Simulation summary

| Crystal | Case | Theory | Remark | Energy relative to 0.75 perovskite SrTiO3 + 0.25 perovskite BaTiO3 [meV per formula unit] |
|---|---|---|---|---|
| superlattice of alternating (110) layers of perovskite SrTiO$_3$ and BaTiO$_3$ | period of 3 + 1 cation planes, relaxed to zero stress | HSE06 on r²SCAN+rVV10 geometries | not checked against measurements | 17.7 |